Computed values

compound & case & functional & remark & result \\
\hline
Cl + Al(C$_{2}$H$_{5}$)$_{3}$ → HCl + Al(C$_{2}$H$_{4}$)(C$_{2}$H$_{5}$)$_{2}$ (abstraction, gas phase) & - & PW6B95-D3(BJ)//ωB97X-D3(BJ) & - & heat of reaction ΔH at 298 K -80.6 kJ/mol \\
the gas-phase protolysis Ta(N(CH3)2)5 + HCOOH → Ta(N(CH3)2)4(HCOO) + HN(CH3)2 & - & PBE0-D3(BJ)//ωB97X-D3(BJ) & the same calculation in ωB97M-V missed its lab check on transition metals' reaction enthalpies & heat of reaction ΔH at 298 K -92.0 kJ/mol \\
reaction of Sn(NH$_{2}$)$_{2}$Cl$_{2}$ with NH$_{3}$ to form Sn(NH$_{2}$)$_{3}$Cl and HCl in the gas phase & - & PW6B95-D3(BJ)//ωB97X-D3(BJ) & - & heat of reaction ΔH at 298 K 85.1 kJ/mol \\
gas-phase protolysis Pt(acac)2 + H2O2 → Pt(acac)(OOH) + Hacac & Hacac: acetylacetone (enol), acac: acetylacetonate & PBE0-D3(BJ)//ωB97X-D3(BJ) & the same calculation in ωB97M-V missed its lab check on transition metals' reaction enthalpies & heat of reaction ΔH at 298 K 129.0 kJ/mol \\
reaction of ScH$_{2}$Cl with H$_{2}$ to form ScH$_{3}$ and HCl in the gas phase & - & CCSD(T)//ωB97X-D3(BJ) & the same calculation in ωB97M-V missed its lab check on transition metals' reaction enthalpies & heat of reaction ΔH at 298 K 223.6 kJ/mol \\
reaction of Sn(CH$_{3}$)$_{4}$ with CH$_{3}$OH to form Sn(CH$_{3}$O)(CH$_{3}$)$_{3}$ and CH$_{4}$ in the gas phase & - & CCSD(T)//ωB97X-D3(BJ) & - & heat of reaction ΔH at 298 K -54.1 kJ/mol \\
gas-phase reaction MoOCl4 + Si(OCH3)(OSiH3)3 → Mo(OSi(OSiH3)3)(CH3O)Cl4 & second reactant: a molecular model of a methoxy group; surface modeled: silica & PW6B95-D3(BJ)//ωB97X-D3(BJ) & not checked against measurements & heat of reaction ΔH at 298 K -36.9 kJ/mol \\
the gas-phase oxidative addition Ir(hfac)(CO)2 + HCl → IrH(hfac)Cl(CO)2 & hfac: hexafluoroacetylacetonate & r²SCAN-D4//ωB97X-D3(BJ) & the same calculation in ωB97M-V missed its lab check on transition metals' reaction enthalpies & heat of reaction ΔH at 298 K -50.2 kJ/mol \\
reaction of gaseous SiH$_{2}$Br$_{2}$ with SiH$_{4}$ to give two molecules of SiH$_{3}$Br & - & PW6B95-D3(BJ)//ωB97X-D3(BJ) & not checked against measurements & heat of reaction ΔH at 298 K 4.1 kJ/mol \\
gas-phase silyl group transfer between GeCl$_{4}$ and Si$_{2}$Cl$_{6}$ producing GeCl$_{3}$SiCl$_{3}$ and SiCl$_{4}$ & - & CCSD(T)//ωB97X-D3(BJ) & not checked against measurements & heat of reaction ΔH at 298 K -44.7 kJ/mol \\
the gas-phase silylation Mo((CH3)3CN)2Cl2 + Si2H6 → Mo((CH3)3CN)2(SiH3)Cl + SiH3Cl & - & r²SCAN-D4//ωB97X-D3(BJ) & not checked against measurements & heat of reaction ΔH at 298 K 21.6 kJ/mol \\
the gas-phase ligand exchange SiH(CH3)3 + SiCl(CH3)3 → SiHCl(CH3)2 + Si(CH3)4 & - & ωB97M-V//ωB97X-D3(BJ) & not checked against measurements & heat of reaction ΔH at 298 K 6.2 kJ/mol; ΔG$_{rxn}$ (100 °C, 1 bar) 7.5 kJ/mol; ΔG$_{rxn}$ (200 °C, 1 bar) 7.7 kJ/mol; ΔG$_{rxn}$ (300 °C, 1 bar) 8.0 kJ/mol; ΔG$_{rxn}$ (400 °C, 1 bar) 8.3 kJ/mol \\
the gas-phase insertion BBr3 + SiHCl → BBr2SiHBrCl & - & r²SCAN-D4//ωB97X-D3(BJ) & - & heat of reaction ΔH at 298 K -221.2 kJ/mol \\
the gas-phase abstraction Si(CH3)3(N(CH3)2) + Br → Si(CH2)(CH3)2(N(CH3)2) + HBr & - & CCSD(T)//ωB97X-D3(BJ) & - & heat of reaction ΔH at 298 K 55.7 kJ/mol \\
Br + In(CH$_{3}$)$_{3}$ → HBr + In(CH$_{2}$)(CH$_{3}$)$_{2}$ (abstraction, gas phase) & - & CCSD(T)//ωB97X-D3(BJ) & - & heat of reaction ΔH at 298 K 52.0 kJ/mol \\
gas-phase abstraction Ti(CH3)2Cp2 + OH → Ti(CH2)(CH3)Cp2 + H2O & - & PW6B95-D3(BJ)//ωB97X-D3(BJ) & the same calculation in ωB97M-V missed its lab check on transition metals' reaction enthalpies & heat of reaction ΔH at 298 K -86.9 kJ/mol \\
gas-phase abstraction Rh(EtCp)(CO)2 + Cl → Rh(cyclo[C(CHCH3)CHCHCHCH])(CO)2 + HCl & - & PBE0-D3(BJ)//ωB97X-D3(BJ) & the same calculation in ωB97M-V missed its lab check on transition metals' reaction enthalpies & heat of reaction ΔH at 298 K -72.7 kJ/mol \\
gas-phase ligand exchange Hf(N(CH3)2)3Cp + AlH3 → HfH(N(CH3)2)3 + AlH2Cp & - & PW6B95-D3(BJ)//ωB97X-D3(BJ) & not checked against measurements & heat of reaction ΔH at 298 K 83.0 kJ/mol \\
the gas-phase protolysis MoBr4 + (CH3)3CNH2 → Mo((CH3)3CNH)Br3 + HBr & - & PW6B95-D3(BJ)//ωB97X-D3(BJ) & the same calculation in ωB97M-V missed its lab check on transition metals' reaction enthalpies & heat of reaction ΔH at 298 K 19.2 kJ/mol \\
ligand redistribution AlH(CH$_{3}$)Cl(g) + BH$_{3}$(g) → AlH$_{2}$Cl(g) + BH$_{2}$CH$_{3}$(g) & - & CCSD(T)//ωB97X-D3(BJ) & not checked against measurements & heat of reaction ΔH at 298 K -4.3 kJ/mol \\
the gas-phase protolysis Pt(CH3)I(CO)2 + HI → PtI2(CO)2 + CH4 & - & CCSD(T)//ωB97X-D3(BJ) & the same calculation in ωB97M-V missed its lab check on transition metals' reaction enthalpies & heat of reaction ΔH at 298 K -119.0 kJ/mol \\
the gas-phase ligand exchange PtF6 + SiH2Cl2 → PtClF5 + SiH2ClF & - & PW6B95-D3(BJ)//ωB97X-D3(BJ) & not checked against measurements; strong spin-orbit coupling is left out & heat of reaction ΔH at 298 K -128.4 kJ/mol \\
gas-phase abstraction reaction of ZrF$_{4}$ with SiCl$_{3}$ to give ZrF$_{3}$ and SiCl$_{3}$F & - & CCSD(T)//ωB97X-D3(BJ) & the same calculation in ωB97M-V missed its lab check on transition metals' reaction enthalpies & heat of reaction ΔH at 298 K 5.2 kJ/mol \\
oxidative addition reaction Pt(CH$_{3}$)$_{2}$(CO) + CH$_{3}$CH$_{2}$I → Pt(C$_{2}$H$_{5}$)(CH$_{3}$)$_{2}$I(CO) in the gas phase & - & PBE0-D3(BJ)//ωB97X-D3(BJ) & the same calculation in ωB97M-V missed its lab check on transition metals' reaction enthalpies; the path may end in a higher isomer of the product & heat of reaction ΔH at 298 K -79.2 kJ/mol \\
ScBr$_{3}$ + (CH$_{3}$)$_{3}$CNH$_{2}$ → Sc((CH$_{3}$)$_{3}$CNH)Br$_{2}$ + HBr (protonolysis, gas phase) & - & PW6B95-D3(BJ)//ωB97X-D3(BJ) & the same calculation in ωB97M-V missed its lab check on transition metals' reaction enthalpies & heat of reaction ΔH at 298 K 81.6 kJ/mol \\
gas-phase silylation Ir(EtCp)(CO)2 + SiH4 → Ir(SiH3)(CO)2 + EtCpH & EtCpH: 1-ethylcyclopentadiene & PBE0-D3(BJ)//ωB97X-D3(BJ) & not checked against measurements & heat of reaction ΔH at 298 K 142.9 kJ/mol \\
reaction of MoClF$_{5}$ with HCl to form MoCl$_{2}$F$_{4}$ and HF in the gas phase & - & PBE0-D3(BJ)//ωB97X-D3(BJ) & the same calculation in ωB97M-V missed its lab check on transition metals' reaction enthalpies & heat of reaction ΔH at 298 K 21.4 kJ/mol \\
the gas-phase protolysis Ta(CH3)3Cl2 + HCl → Ta(CH3)2Cl3 + CH4 & - & PW6B95-D3(BJ)//ωB97X-D3(BJ) & the same calculation in ωB97M-V missed its lab check on transition metals' reaction enthalpies & heat of reaction ΔH at 298 K -160.9 kJ/mol \\
oxidative addition reaction Rh(CH$_{2}$CHCH$_{2}$)(CO) + HF → RhH(CH$_{2}$CHCH$_{2}$)F(CO) in the gas phase & - & r²SCAN-D4//ωB97X-D3(BJ) & the same calculation in ωB97M-V missed its lab check on transition metals' reaction enthalpies & heat of reaction ΔH at 298 K -42.6 kJ/mol \\
the gas-phase protolysis Al(CH3CH(CH3)O)(CH3)2 + N2H4 → Al(CH3CH(CH3)O)(NH2NH)(CH3) + CH4 & - & r²SCAN-D4//ωB97X-D3(BJ) & - & heat of reaction ΔH at 298 K -100.9 kJ/mol \\
the gas-phase abstraction Mo(N(CH3)2)4 + CH3 → Mo(CH3NCH2)(N(CH3)2)3 + CH4 & - & ωB97M-V//ωB97X-D3(BJ) & this method missed its lab check on transition metals' reaction enthalpies & heat of reaction ΔH at 298 K -138.4 kJ/mol; ΔG$_{rxn}$ (100 °C, 1 bar) -138.2 kJ/mol; ΔG$_{rxn}$ (200 °C, 1 bar) -138.4 kJ/mol; ΔG$_{rxn}$ (300 °C, 1 bar) -138.5 kJ/mol; ΔG$_{rxn}$ (400 °C, 1 bar) -138.6 kJ/mol \\
reaction of Ga(CH$_{3}$)(NH$_{2}$)$_{2}$ with NH$_{3}$ to form Ga(NH$_{2}$)$_{3}$ and CH$_{4}$ in the gas phase & - & ωB97M-V//ωB97X-D3(BJ) & - & heat of reaction ΔH at 298 K -38.3 kJ/mol; ΔG$_{rxn}$ (100 °C, 1 bar) -35.5 kJ/mol; ΔG$_{rxn}$ (200 °C, 1 bar) -35.3 kJ/mol; ΔG$_{rxn}$ (300 °C, 1 bar) -35.3 kJ/mol; ΔG$_{rxn}$ (400 °C, 1 bar) -35.3 kJ/mol \\